Computed values

Crystal; Space group; Case; Functional; Remark; Surface formation energy [J m⁻²]
orthorhombic CoGeTe(001); Pbca, no. 61; slab thickness = 16.5 Å; DFT (PBEsol); -; 0.9
monoclinic CaO6V2(010); C2/c, no. 15; slab thickness = 9.8 Å; PET-OMAD-S+D3(BJ) (machine-learned potential); -; 0.7
orthorhombic FOSm(001); Pnma, no. 62; slab thickness = 10.2 Å; MACE-MPA-0+D3(BJ) (machine-learned potential); -; 1.2
tetragonal HfNiPtZn(100); I-4m2, no. 119; slab thickness = 7.9 Å; DFT (PBEsol); -; 2.0
orthorhombic Ga2Ru(001); Fddd, no. 70; slab thickness = 6.5 Å; r²SCAN+D3(BJ)-ATM; -; 2.0
Mg2RhAu; P4/mmm; (110) surface, 11.4 Å film; MS-B86bl; doubtful: it includes the strain energy of another functional's geometry; 1.3
RuRh2Pt6; C2/m; (010) surface, 5.8 Å film; hybrid DFT (HSE06); doubtful: it includes the strain energy of another functional's geometry; 2.3
tetragonal CrMoNb6(100); I4/mmm, no. 139; slab thickness = 9.0 Å; DFT (PBEsol); -; 2.5
monoclinic Al2V5(100); C2/m, no. 12; slab thickness = 9.1 Å; DFT (LDA); doubtful: it includes the strain energy of another functional's geometry; 2.6
tetragonal Al5Ir4Pt(110); P4/mmm, no. 123; slab thickness = 4.1 Å; DFT (r2SCAN); -; 2.3
tetragonal FeIr8(100); I4/mmm, no. 139; slab thickness = 8.1 Å; MACE-MPA-0 (machine-learned potential); -; 2.9
orthorhombic Ba3Ge2Mg(010); Ibam, no. 72; slab thickness = 7.7 Å; DFT (PBEsol); -; 0.4